Computed values

Within r²SCAN, Al<sub>4</sub>RhLa<sub>2</sub>Ge<sub>2</sub> (space group I4/mmm) is found to have a density of states within about 0.2 eV of the Fermi level of 0.428 states/eV per atom.
the YLaSeS (11-20) surface (space group R3m) (8.0 Å thin film) was studied in HSE, where its density of states within about 0.2 eV of the Fermi level equals 0.454 states/eV per atom.
the ZrHf<sub>2</sub>Mg (110) surface (space group P4mm) (10.9 Å thin film) was studied in HSE, where its density of states within about 0.2 eV of the Fermi level equals 0.728 states/eV per atom.
The (100) surface of EuGa2Al2 (space group I4/mmm) (8.4 Å film) was studied in GGA-PBEsol (remark: doubtful), where its density of states within about 0.2 eV of the Fermi level equals 0.958 states/eV per atom.